| crystal | functional | N-H distance in the transition state (breaking bond) [Å] | magnitude of the transition state's imaginary frequency (rigid slab) [cm-1] | net Bader charge on the adsorbate in the transition state [e] | zero-point correction to the forward barrier [eV] |
|---|---|---|---|---|---|
| formation of MoO(NH₂)* and H* from MoO(NH₃)* on the Mo/N-terminated β-Mo₂N(001) slab | rev-vdW-DF2 | 1.30 | 1053 | -0.53 | -0.17 |